| Compound | Space group | Case | Functional | Remark | Result |
|---|---|---|---|---|---|
| Ti$_{2}$TaNb$_{8}$ intermetallic | C2/m | - | PET-OMat-S (machine-learned potential) | - | lowest optical phonon frequency at Γ (imaginary shown as negative) 82.82 1/cm |
| zirconium tantalum telluride (Zr$_{3}$TaTe$_{8}$) | R$\bar{3}$m | neutral point defect Va$_{\mathrm{Zr}}$, 24-atom cell | MS-PBEl | - | density of states within about 0.4 eV of the Fermi energy 0.496 states/eV per atom |
| MAX-phase Cr$_{2}$AlC | - | point defect Ta$_{\mathrm{Cr}}$, 1 in 16 | GGA-PBEsol | doubtful: the cells may be in different spin or electronic states, so their differences needn't come from the stated change | ΔE$_{sub}$ -0.1 eV |
| TaCo$_{6}$Al intermetallic | P$\bar{6}$m2 | - | DFT-LDA | - | density of states within about 0.4 eV of the Fermi energy 1.416 states/eV per atom; degree of spin polarisation around E$_{F}$ -36.00 %; largest local magnetic moment (spin contribution) 0.959 μ_B |
| Ga$_{8}$N$_{3}$P$_{3}$Sb$_{2}$ | Cm | point defect Fe$_{\mathrm{Ga}}$ (site 3 of 8), 6.25% Fe | r²SCAN | - | length of lattice vector a 24.60 Å; b 3.633 Å; unit-cell parameter c 6.996 Å; average distance from the dopant site to its 2 nearest neighbors 1.994 Å; relative variation of the volume per atom -2.413 % |
| BiSbV$_{2}$O$_{8}$ | Pnc2 | - | HSE | - | mean interatomic distance between antimony and its 8 nearest neighbouring atoms 2.504 Å |
| yttrium iron silicide (YFeSi) | P4/nmm | - | HSE | - | density of states within about 0.4 eV of the Fermi energy 0.499 states/eV per atom |
| Mg3Sc3Rh2 | P-62m | - | BEEF-vdW | - | density of states within about 0.4 eV of the Fermi energy 0.775 states/eV per atom |